Simulation summary

crystal & space group & system & method & remark & result \\
\hline
Mg$_2$ZnPAs & P3m1 & point defect $\mathrm{Zn_{P}}^{0}$, 30-atom supercell & PBE & doubtful & total spin moment m$_s$ of the cell 0.018 μ_B; largest local spin magnetic moment μ$_{spin}$ 0.001 μ_B \\
ZrHfN$_2$ (110) & P4/mmm & 11.3 Å thick film & LDA & - & WF 2.5 eV \\
GeSiO4 & Cc & neutral Si-on-Ge antisite (site 1 of 2), 24-atom cell, from the pure elements & optB86b-vdW & doubtful: it includes the strain energy of another functional's geometry & defect formation energy -3.5 eV \\
Ti$_2$RuCu (110) & P4/mmm & 8.6 Å thick film & rev-vdW-DF2 & doubtful: it includes the strain energy of another functional's geometry & surface energy 2.2 J m⁻² \\